DFT results

PBEsol run on TiTaAl2 in Pmmm finished: compression modulus = 143 GPa